Computed values

Formula & Symmetry & Case & Theory & Remark & Result \\
\hline
AlN (aluminium nitride) & P6$_{3}$mc & (10$\bar{1}$0) cleavage through a layer of interstitial H, wurtzite, 6.47 H atoms/nm² (1 per primitive surface cell), charge-neutral supercell, cleaved across an interlayer spacing of 1.79 Å, both faces terminated by Al and N & r2SCAN meta-GGA & - & unrelaxed cleavage energy at full separation 4.833 J m⁻² \\
(100)-oriented HfF$_{4}$ surface & - & reaction Hf(CH3)2* + F* + Al(CH3)3(g) → Hf(CH3)3* + AlF(CH3)2(g) at a top Hf atom (originally bonded to 6 F), in-plane supercell area: 1.52 nm2 & rev-vdW-DF2//r2SCAN+rVV10 & not checked against measurements & ligand uptake energy (negative = exothermic) 0.96 eV \\
Sr$_{2}$TiO$_{4}$ in the Ruddlesden-Popper structure & - & (001) film at +3% biaxial strain, space group Aea2 & DFT (PBEsol) & not checked against measurements; functionals give different space groups & energy cost of straining the stress-free cell 118.4 meV per formula unit; average in-plane normal stress (positive in tension) 5.3 GPa \\
B3 aluminium antimonide & - & Si-on-Al substitution & HSE06 hybrid DFT & spin-orbit coupling matters here, and is left out; a charge may not be stable; this method missed its lab check & (+/0) donor level above the valence band 1.42 eV; (+/0) donor level below the conduction band 0.33 eV; (0/−) acceptor level above the valence band 1.54 eV; (0/−) acceptor level below the conduction band 0.21 eV \\
gaseous BH3(thf) & - & name: trihydrido(tetrahydrofuran)boron & B2GP-PLYP-D3(BJ)//ωB97X-D3(BJ) & not checked against measurements & vertical ionisation energy (VIE) 10.23 eV; adiabatic IE 8.52 eV \\
solution-phase equilibrium [Ce(C$_{5}$H$_{7}$O$_{2}$)(H$_{2}$O)$_{7}$]²⁺ ⇌ [Ce(C$_{5}$H$_{7}$O$_{2}$)(OH)(H$_{2}$O)$_{5}$]⁺ + H⁺ + H$_{2}$O (solvent: water) & - & ligand, in any protonation state: acetylacetonate & LC-ωPBE-D3(BJ)/SMD//B3LYP-D4 with no outer waters and a literature proton hydration energy & the same calculation in ωB97M-V/SMD missed its lab check; the method's mean absolute error on like measurements is 4.1 log units & acid ionization constant (pK_a) at 25 °C 12.4 \\
p(2×1)-O/Mo(110) (0.5 ML, threefold hollow) & - & C atom (in C6H15O3Si; bonded to 3 H and C; one of 3 alike) of reacted Si(OEt)4 (split into C6H15O3Si (on Mo and O) and C2H5O (on Mo)), surface concentration Γ = 0.89 nm⁻² & PBEsol ΔSCF on r2SCAN+rVV10 geometries & not checked against measurements; other products may be lower; the hole is probably overscreened in this small cell; a charge-transfer final state, so the main line may lie higher & core-level C 1s binding-energy shift (relative to C bonded to 3 H and C in gaseous Si(OEt)4, after adding the adsorbate-free surface's work function) 0.36 eV \\
the reaction SiC* → C* + Si* on Ru(10-15) & - & - & rev-vdW-DF2 & - & stretched C-Si bond length in the TS geometry (bond breaking) 2.56 Å; ν$_{imag}$ of the transition state (magnitude, slab frozen) 83 1/cm; Bader charge on the adsorbate in the transition state (net) -0.14 e; ZPE correction to the forward barrier -0.01 eV \\
the reaction cyclo[C(CH2CH3)(SiH)CHCHCHCH]* → (EtCp)* + SiH* on Si-terminated NiSi2(111) & - & - & rev-vdW-DF2 & not checked against measurements & reaction energy with each species adsorbed separately 0.12 eV \\
interstitial Mo in amorphous Ni$_{60}$Nb$_{40}$ & - & relaxed from the largest voids, site-averaged & PBEsol on r2SCAN geometries & the same calculation in r2SCAN missed its lab check; a learned potential made the glass; some hops end in hardly any well; single hops understate the barrier to diffusion & lowest barrier for a single hop 1.59 eV \\
gas-phase electron–IrF$_{2}$Cl collision process yielding the IrF$_{2}$⁺ fragment ion, a neutral Cl atom and 2 free electrons & - & - & r2SCAN-D4//ωB97X-D3(BJ) & not checked against measurements & thermodynamic energy threshold E$_{thr}$ at 0 K 13.15 eV \\
diamond-cubic germanium & Fd$\bar{3}$m & substitutional Pb, neutral charge state, defect density 1×10²⁰ cm⁻³ & r2SCAN + T-matrix and Boltzmann transport & this method missed its lab check & mean inverse phonon lifetime at 0.5 THz from the defect mass difference alone 0.041 ns⁻¹; mean inverse phonon lifetime at 1 THz from the defect mass difference alone 0.98 ns⁻¹; mean inverse phonon lifetime at 1.5 THz from the defect mass difference alone 15 ns⁻¹; mean inverse phonon lifetime at 2 THz from the defect mass difference alone 70 ns⁻¹; mean inverse phonon lifetime at 3 THz from the defect mass difference alone 25 ns⁻¹; mean inverse phonon lifetime at 4 THz from the defect mass difference alone 11 ns⁻¹ \\
gas-phase ligand exchange Ru(EtCp)(dmpd) + AlH3 → RuH(EtCp) + AlH2(dmpd) & - & dmpd: 2,4-dimethylpentadienyl & transition-state theory with Eckart tunneling on r2SCAN-D4//ωB97X-D3(BJ) & not checked against measurements; in ωB97M-V at 300 °C it's limited by the products' separation, so only an upper bound; one step's saddle wasn't found in DFT & base-10 logarithm of the limiting high-pressure rate constant k$_{∞}$ in cm³ molecule⁻¹ s⁻¹ at 100 °C -37.5; base-10 logarithm of the limiting high-pressure rate constant k$_{∞}$ in cm³ molecule⁻¹ s⁻¹ at 200 °C -30.8; base-10 logarithm of the limiting high-pressure rate constant k$_{∞}$ in cm³ molecule⁻¹ s⁻¹ at 300 °C -26.4; base-10 logarithm of the limiting high-pressure rate constant k$_{∞}$ in cm³ molecule⁻¹ s⁻¹ at 400 °C -23.3 \\
O vacancy in the vicinity of the a-Al$_{2}$O$_{3}$/a-HfO$_{2}$ interface & - & layer: amorphous HfO$_{2}$, distance from interface 2: 0.5 Å, bonded atoms: 1 Al + 3 Hf & HSE06 hybrid DFT & one site in one model; this method missed its lab check & effective Hubbard correlation energy U of the defect at charge 0 1.45 eV \\
the reaction MoCl2* + H* → MoCl* + HCl* on Mo/Si-terminated tetragonal MoSi2(110) & - & - & r2SCAN+rVV10//rev-vdW-DF2 & this method puts whole depositions too far uphill & reaction energy with each species adsorbed separately 2.05 eV \\
CHNHC* → CNHC* + H* on Ni(111) & - & - & harmonic transition-state theory on optB88-vdW//rev-vdW-DF2 & the same calculation in rev-vdW-DF2 missed its lab check on barriers & log₁₀ of the forward rate constant k$_{f}$ (s⁻¹) at 200 °C 3.7; log₁₀ of the forward rate constant k$_{f}$ (s⁻¹) at 300 °C 5.4; log₁₀ of the forward rate constant k$_{f}$ (s⁻¹) at 400 °C 6.6; log10(k$_{rev}$/s⁻¹) at 300 °C, per site at unit coverages 6.8 \\
ceria (ceric oxide) & - & Ge-on-Ce substitution & r2SCAN meta-GGA & - & number of singly occupied orbitals in the +4 charge state 0.0; number of singly occupied orbitals in the +3 charge state 1; number of singly occupied orbitals in the +2 charge state 0.0; number of singly occupied orbitals in the 0 charge state 0.0; on-site magnetic moment of Ge in the +3 charge state, integrated over the PAW sphere -0.01 μB \\
pristine Cu(111) & - & reaction C4H10O3P* → C4H10O2P* + O* at a full inhibitor layer of butylphosphonic acid (bound by BuPO3H2 → PC4H10O3* + ½ H2; 5.4 per nm²), 1.48 nm² periodic slab model & r2SCAN+rVV10 & other bonds change too & Bader charge of the reacting Cu atom at the transition state 0.19 e; Bader charge of the reacting P atom at the transition state 2.66 e; Bader charge of the reacting O atom at the transition state -0.99 e \\
(101) face of alpha-cristobalite SiO$_{2}$ carrying 4.9 hydroxyls per square nanometre as single silanols & - & surface O atom (bonded to H and Si, and to Ti of the adsorbate; donating an H bond to O; level with the adsorbate-free surface's top heavy atom) beside intact adsorbed TiBr4, surface concentration Γ = 0.61 nm⁻² & PBEsol ΔSCF on r2SCAN+rVV10 geometries & its lab check passed, but had no case like this & O 1s BE (vs. E$_{vac}$ of the adsorbate-free surface, one-point calibration to experiment) 538.81 eV; oxygen 1s core-electron binding energy shift (ΔCEBE) from the same level in the substrate 0.86 eV \\
t-HfO$_{2}$:Mg (P42/nmc) with 3.12% Mg on the cation sublattice and 1.56% charge-compensating V_O on the O sublattice & - & coherent with the (001) plane of the polar phase at -3% biaxial strain, in its own most stable orientation, one SQS supercell (Hf$_{31}$MgO$_{63}$) & r2SCAN meta-GGA & the same calculation in r2SCAN+rVV10 missed its lab check; the tetragonal cell is distorted, and is tetragonal only on average & relative energy with respect to the ferroelectric Pca2_1 film 23.5 meV per formula unit \\
gas-phase dissociation OEt → MeCHO + H & - & parent molecule: ethoxyl radical & ωB97M-V//ωB97X-D3(BJ) & not checked against measurements; a structure keeps a stray imaginary mode & dissociation energy at 0 K 0.72 eV \\
the product complex of the gas-phase reaction Hf(CH3O)(MeCp)2(CH3) + SiH3OH → Hf(OSiH3)(MeCp)2(CH3) + CH3OH & - & singlet; second reactant: a molecular model of a lone silanol, in its smallest model; surface modeled: silica & r2SCAN-D4//ωB97X-D3(BJ) & not checked against measurements & 298 K enthalpy referenced to the isolated reactants -52.6 kJ/mol \\
the gas-phase reaction SiI(CH3)3 → SiI(CH3)2 + CH3 & - & - & rev-vdW-DF2//PBE0-D3(BJ) & not checked against measurements & ΔH_298K of reaction 360.8 kJ/mol \\
H-covered GaN(0001) & - & reaction GaCl(g) + H* → GaHCl* (insertion in a surface bond) at a surface Ga atom, H on three top atoms in four, 1.05 nm² cell & r2SCAN+rVV10 & not checked against measurements & E$_{ads}$ before reaction (negative = bound) -1.84 eV; reaction energy from separated reactants to product -1.86 eV \\